First-principles data

| formula | case | theory | remark | isotropic ¹²⁵Te hyperfine coupling a [MHz] | anisotropic ¹²⁵Te hyperfine constant b (A∥ = a + 2b) [MHz] |
|---|---|---|---|---|---|
| elemental silicon (Si) | Te on a lattice site paired with Al on a lattice site, charge 0, spin 1/2, about C3v symmetry, nucleus: Te with 3 Si at 2.62 Å and 1 Al at 2.69 Å, part of the defect, 2.62 Å from the atom with the most spin | DD-PBE0 on HSE06 geometries | the cell is far too small for this state; the isotropic part lacks core polarization | -2224 | -27.1 |